Crystal	Space group	Case	Method	Remark	Result
K6CTe	C2/m	-	RPBE	doubtful: it relaxed to a cell whose proportions differ from the given one's by over 8%	density of states within about 0.4 eV of the Fermi level 0.555 states/eV per atom
ordered NbAs0.5P0.5	Imm2	-	optB88-vdW	-	density of states within about 0.4 eV of the Fermi level 0.305 states/eV per atom
Ti4CoAl7	Pmmm	zinc dopant on an aluminum site (Zn_Al) (site 2 of 5), 14.3% Zn	DFT (LDA)	not the ground state	density of states within about 0.4 eV of the Fermi level 0.724 states/eV per atom; net spin moment of the cell 0.001 μB; largest spin moment on one atom 0.000 μB
Ta2NbMoC3	Pm	-	WC	-	density of states within about 0.4 eV of the Fermi level 0.370 states/eV per atom
HfSTe	P3m1	-	DFT (LDA)	-	density of states within about 0.4 eV of the Fermi level 0.227 states/eV per atom
Ti2CN	R-3m	neutral missing carbon atom (v_C), 28-atom cell	DFT-PBEsol	-	density of states within about 0.4 eV of the Fermi level 0.321 states/eV per atom
ordered Hf0.5Ti0.5N	P4/mmm	tungsten dopant on a titanium site (W_Ti), 1 in 8	DFT (LDA)	-	density of states within about 0.4 eV of the Fermi level 0.388 states/eV per atom
Sc2AgGeN4	P-6m2	molybdenum dopant on a scandium site (Mo_Sc), 1 in 8	DFT (LDA)	-	density of states within about 0.4 eV of the Fermi level 0.110 states/eV per atom
GaAlNAs	Pmm2	-	AM05	doubtful: the average over energy may be far from the value at the Fermi level itself, and can even change the other way	density of states within about 0.4 eV of the Fermi level 0.143 states/eV per atom
Ru3Rh	Imm2	-	DFT-PBE	-	density of states within about 0.4 eV of the Fermi level 0.981 states/eV per atom; Drude plasma energy (mean over directions) 7.409 eV; resistivity times mean free path, ρλ (mean over directions) 5.209 10⁻¹⁶ Ω m²; energy of mixing from Ru and Rh in the P63/mmc structure 3.592 meV/atom
C15 NbCr2	Fd-3m	titanium dopant on a chromium site (Ti_Cr), 1 in 16	DFT-PBE	-	density of states within about 0.4 eV of the Fermi level 0.933 states/eV per atom
orthorhombic Mo2C	-	-	DFT-PBE	-	density of states within about 0.4 eV of the Fermi level 0.577 states/eV per atom